DFT results

At the harmonic transition-state theory on r2SCAN+rVV10//rev-vdW-DF2 level, the surface reaction CH₃C(O)CHC(CH₂)O(ads) → CH₃CCHC(CH₂)O(ads) + O(ads) on ScSi(010) with mixed Sc/Si termination (c < a < b) (remark: the same calculation in rev-vdW-DF2 missed its lab check on barriers; the program warned about an electronic state; the surface itself rearranges) shows a log10 k_fwd (s⁻¹) at 200 °C of -2.8, a log10 k_fwd (s⁻¹) at 300 °C of -0.2, a log10 k_fwd (s⁻¹) at 400 °C of 1.7 and a log10 of the reverse rate constant in s⁻¹ at 300 °C, per site at unit coverages of 0.5.
At the harmonic transition-state theory on RPBE//rev-vdW-DF2 level, the reaction MoH(EtCp)* → Mo(EtCp)* + H* on Mo(110) shows a log10 k_fwd (s⁻¹) at 200 °C of 12.5, a log10 k_fwd (s⁻¹) at 300 °C of 12.6, a log10 k_fwd (s⁻¹) at 400 °C of 12.8 and a log10 of the reverse rate constant in s⁻¹ at 300 °C, per site at unit coverages of 13.1.
At the harmonic transition-state theory on r2SCAN+rVV10//rev-vdW-DF2 level, the reaction Mo(N(CH3)2)* → Mo* + N(CH3)2* on Si-terminated tetragonal MoSi2(112) (remark: the same calculation in rev-vdW-DF2 missed its lab check on barriers; the saddle has no imaginary mode on a rigid slab; the barrier may be too low, as DFT didn't follow the whole path) shows a log10 k_fwd (s⁻¹) at 200 °C of 0.8, a log10 k_fwd (s⁻¹) at 300 °C of 2.9, a log10 k_fwd (s⁻¹) at 400 °C of 4.3 and a log10 of the reverse rate constant in s⁻¹ at 300 °C, per site at unit coverages of 4.9.
According to harmonic transition-state theory on optB88-vdW//rev-vdW-DF2, the reaction CHF3* → CF3* + H* on Rh(111) (remark: the same calculation in rev-vdW-DF2 missed its lab check on barriers) has a log10 k_fwd (s⁻¹) at 200 °C of 3.0, a log10 k_fwd (s⁻¹) at 300 °C of 4.6, a log10 k_fwd (s⁻¹) at 400 °C of 5.7, a log10 of the reverse rate constant in s⁻¹ at 300 °C, per site at unit coverages of 2.7 and a log10 of the reactive sticking probability at 300 °C of -8.2.
At the harmonic transition-state theory on rev-vdW-DF2 level, the CH₃C(C)CH + O → CH₂C(C)CH + OH reaction with all species adsorbed on Ru(101̄5) (remark: this method missed its lab check on barriers) shows a log10 k_fwd (s⁻¹ per site, unit coverages) at 200 °C of -2.0, a log10 k_fwd (s⁻¹ per site, unit coverages) at 300 °C of 0.5, a log10 k_fwd (s⁻¹ per site, unit coverages) at 400 °C of 2.3 and a log10 of the reverse rate constant in s⁻¹ at 300 °C, per site at unit coverages of 6.2.
At the harmonic transition-state theory on optB88-vdW//rev-vdW-DF2 level, the H-transfer step from adsorbed CH₂CHCHCHO to the Ir(211) surface, CH₂CHCHCHO* → CH₂CHCHCO* + H* (remark: the same calculation in rev-vdW-DF2 missed its lab check on barriers) shows a log10 k_fwd (s⁻¹) at 200 °C of 6.0, a log10 k_fwd (s⁻¹) at 300 °C of 7.2, a log10 k_fwd (s⁻¹) at 400 °C of 8.1 and a log10 of the reverse rate constant in s⁻¹ at 300 °C, per site at unit coverages of 5.8.
According to harmonic transition-state theory on RPBE//rev-vdW-DF2, splitting of chemisorbed SiFI₃ into adsorbed SiI₃ and a fluorine adatom on Si-terminated C54-type TiSi₂(111) (remark: the path may rise further; only an estimate, as no saddle converged; further bonds break past the saddle; the reactant is unbound in this method, so this means little) has a log10 k_fwd (s⁻¹) at 200 °C of 8.5, a log10 k_fwd (s⁻¹) at 300 °C of 9.2 and a log10 k_fwd (s⁻¹) at 400 °C of 9.7.
At the harmonic transition-state theory on RPBE//rev-vdW-DF2 level, the reaction C2H5* → CH3CH* + H* on Si-terminated ZrSi2(021) (axes c < a < b) shows a log10 k_fwd (s⁻¹) at 200 °C of 2.2, a log10 k_fwd (s⁻¹) at 300 °C of 4.0, a log10 k_fwd (s⁻¹) at 400 °C of 5.4 and a log10 of the reverse rate constant in s⁻¹ at 300 °C, per site at unit coverages of 6.8.
According to harmonic transition-state theory on rev-vdW-DF2, cyclo[C(CCH)CHCHCHCH]* + * → cyclo[C(CCH)CCHCHCH]* + H* on CoAl(110) (Al/Co-terminated) (remark: this method missed its lab check on barriers) has a log10 k_fwd (s⁻¹) at 200 °C of 7.5, a log10 k_fwd (s⁻¹) at 300 °C of 8.6, a log10 k_fwd (s⁻¹) at 400 °C of 9.4 and a log10 of the reverse rate constant in s⁻¹ at 300 °C, per site at unit coverages of 7.5.
At the harmonic transition-state theory on r2SCAN+rVV10//rev-vdW-DF2 level, the reaction CH3N(CH3)CH2C* → CH3N(CH3)CHC* + H* on Al/Ni-terminated NiAl(110) (remark: the same calculation in rev-vdW-DF2 missed its lab check on barriers) shows a log10 k_fwd (s⁻¹) at 200 °C of 7.3, a log10 k_fwd (s⁻¹) at 300 °C of 8.3, a log10 k_fwd (s⁻¹) at 400 °C of 9.0 and a log10 of the reverse rate constant in s⁻¹ at 300 °C, per site at unit coverages of 5.9.
At the harmonic transition-state theory on optB88-vdW//rev-vdW-DF2 level, the reaction Si(CH3)3(N(CH3)2)* → Si(CH3)2(N(CH3)2)* + CH3* on W(110) (remark: the same calculation in rev-vdW-DF2 missed its lab check on barriers) shows a log10 k_fwd (s⁻¹) at 200 °C of 4.2, a log10 k_fwd (s⁻¹) at 300 °C of 5.5, a log10 k_fwd (s⁻¹) at 400 °C of 6.3, a log10 of the reverse rate constant in s⁻¹ at 300 °C, per site at unit coverages of -5.3 and a log10 of the reactive sticking probability at 300 °C of -3.1.